Simulation summary

* ordered CaZr0.25Ti0.75SiO5 in P-1: PBE0 heat of formation -3.22 eV/atom
* HgAl2Ge2O6 in P-31m: hybrid DFT (HSE06) heat of formation -2.10 eV/atom
* CoBO3 in P-31c: DFT (r2SCAN) heat of formation -1.85 eV/atom
* Rb2MgCl4 in Pnma: DFT (r2SCAN) heat of formation -2.20 eV/atom
* BaSbSe2F in P21: r²SCAN+rVV10 heat of formation -1.94 eV/atom
* Ca2SnGeTe4 in Imma, no spin: r²SCAN+rVV10 heat of formation -0.99 eV/atom
* TiMnCo4Zn2 in P4/mmm: DFT-PBEsol heat of formation -0.18 eV/atom
* Ga2SeS in P2/m: r²SCAN+rVV10 heat of formation -0.70 eV/atom